Task: estimate the PBEsol result for rhombohedral GaInN$_4$Sc$_2$ (R3m).
Answer: a-axis lattice constant 3.162 Å, c lattice constant 30.62 Å, D$_{calc}$ 6.209 g/cm³, average nearest-neighbour interatomic distance 2.208 Å, shortest center-to-vertex distance in the N coordination polyhedron 2.167 Å and maximum first-shell bond length around nitrogen 2.303 Å

Task: estimate the WC result for tetragonal HfLi$_2$Ti (P4mm).
Answer: atomic volume 19.3 Å³ per atom

Q: What does PBEsol give for tetragonal Ge$_3$SiW$_8$ (P422)?
A: The lowest Γ-point phonon frequency excluding acoustic modes (imaginary reported as negative) is 83.92 1/cm.

Q: What does AM05 give for CsCl-type HfRh?
A: The computed band gap E$_g$ is 0.00 eV.
Experiment gives HfRh (phase not stated) a band gap of 0 eV (a metal, no gap).

Q: What does PBEsol give for trigonal Ag$_2$BaSeTe (P3m1) (remark: without LO-TO splitting)?
A: The highest optical phonon frequency at Γ is 144 1/cm.

Q: What does PBEsol give for orthorhombic BaBrSe (Immm)?
A: The lowest Γ-point phonon frequency excluding acoustic modes (imaginary reported as negative) is 43.36 1/cm, the mean high-frequency relative permittivity is 4.060 and the n$_{avg}$ (long-wavelength limit, mean over directions) is 2.015.

Task: estimate the PET-OMat-S (machine-learned potential) result for monoclinic MnO$_2$Se$_2$Sr$_2$Zn (Cm).
Answer: modulus of rigidity (Hill average) 25.54 GPa, E$_{VRH}$ 66.28 GPa, highest Gamma-point phonon wavenumber of the calculated cell 570.4 1/cm, VRH Poisson's ratio 0.297, longitudinal wave velocity of the polycrystalline aggregate 4.392 km/s and v$_t$ (polycrystal) 2.359 km/s

Q: What does PBEsol give for Mg2AlGa3O8 (Cm)?
A: The electron effective mass is 0.29 mₑ.

Q: What does HSE06 give for tetragonal Au$_3$Hf$_2$Zn (P4mm)?
A: The computed band gap E$_g$ is 0.00 eV.

Q: What does SevenNet-l3i5 (machine-learned potential) give for Ba3Au2Zn2As4 (P-3m1) (remark: without LO-TO splitting)?
A: The highest optical phonon frequency at Γ is 165 1/cm.

Q: What does optB88-vdW give for tetragonal Hf$_4$Si$_4$TaW$_3$ (I$\bar{4}$2m)?
A: The average DOS within approximately ±0.4 eV of the Fermi level is 0.469 states/eV per atom.

Task: estimate the PBEsol result for rhombohedral AlBaPdZn (R3m).
Answer: atomic volume 24.0 Å³ per atom